Computed values

BiSc₃F₆ [Cmcm] was studied in r2SCAN+rVV10, where its cell volume per atom equals 18.4 Å^3/atom.

Within DFT-HSE06, Ca₇Ru₂O₁₂ [R32] is found to have a cell volume per atom of 13.0 Å^3/atom.

Within DFT-r2SCAN, Cu₂MgSiTe₄ [I4̄2m] is found to have a cell volume per atom of 27.8 Å^3/atom.

BaNi₂Cl₆ [P1̄] was studied in r2SCAN+U, where its cell volume per atom equals 26.0 Å^3/atom.

ThVN3 [R3c] was studied in DFT-r2SCAN, where its cell volume per atom equals 11.9 Å^3/atom.

BaRuI₆ [P1̄] was studied in r2SCAN+rVV10, where its cell volume per atom equals 39.3 Å^3/atom.

Sr₃Al₅P [Pmmn] was studied in DFT-r2SCAN, where its cell volume per atom equals 25.4 Å^3/atom.

HgZnAs₄ [C2] was studied in DFT-r2SCAN, where its cell volume per atom equals 24.2 Å^3/atom.

Within DFT-r2SCAN, Ti₂Zn₃Sn [Amm2] is found to have a cell volume per atom of 16.2 Å^3/atom.

V₃Fe₃Sn₄ [C2/m] was studied in DFT-r2SCAN, where its cell volume per atom equals 17.1 Å^3/atom.

Within DFT-r2SCAN, Hf6MnBi2 [P-62m] is found to have a cell volume per atom of 21.8 Å^3/atom.

LaZnO2 [C2/m] was studied in DFT-r2SCAN, where its cell volume per atom equals 17.1 Å^3/atom.